ScLaSb in I4/mmm, no. 139 by r2SCAN+rVV10 => total magnetic moment per atom 0.60 μ_B/atom